Calculated properties

gaseous ZnMe(NC4H8), name: methyl(pyrrolidino)zinc by binary-encounter-Bethe (BEB) theory on G0W0 levels//ωB97X-D3(BJ) (remark: not checked against measurements) -> Maxwellian EII rate coefficient at kT_e = 2 eV 7.1e-16 m³/s, Maxwellian EII rate coefficient at kT_e = 3 eV 4.7e-15 m³/s, Maxwellian EII rate coefficient at kT_e = 5 eV 2.8e-14 m³/s, Maxwellian EII rate coefficient at kT_e = 10 eV 1.4e-13 m³/s
gaseous Mo(C6H6)(CO)2, name: (benzene)dicarbonylmolybdenum by binary-encounter-Bethe (BEB) theory on G0W0 levels//ωB97X-D3(BJ) (remark: not checked against measurements) -> Maxwellian EII rate coefficient at kT_e = 2 eV 2.3e-15 m³/s, Maxwellian EII rate coefficient at kT_e = 3 eV 1.1e-14 m³/s, Maxwellian EII rate coefficient at kT_e = 5 eV 5.2e-14 m³/s, Maxwellian EII rate coefficient at kT_e = 10 eV 2.2e-13 m³/s
gaseous ScI, name: scandium monoiodide by binary-encounter-Bethe (BEB) theory on G0W0 levels//ωB97X-D3(BJ) (remark: not checked against measurements; a ground state's spin is unsure) -> Maxwellian EII rate coefficient at kT_e = 2 eV 1.8e-15 m³/s, Maxwellian EII rate coefficient at kT_e = 3 eV 8.9e-15 m³/s, Maxwellian EII rate coefficient at kT_e = 5 eV 3.7e-14 m³/s, Maxwellian EII rate coefficient at kT_e = 10 eV 1.3e-13 m³/s
gaseous CoCp(CO)(py), name: carbonyl(cyclopentadienyl)(pyridine)cobalt by binary-encounter-Bethe (BEB) theory on G0W0 levels//ωB97X-D3(BJ) (remark: not checked against measurements; a ground state's spin is unsure) -> Maxwellian EII rate coefficient at kT_e = 2 eV 1.8e-15 m³/s, Maxwellian EII rate coefficient at kT_e = 3 eV 9.9e-15 m³/s, Maxwellian EII rate coefficient at kT_e = 5 eV 5.1e-14 m³/s, Maxwellian EII rate coefficient at kT_e = 10 eV 2.3e-13 m³/s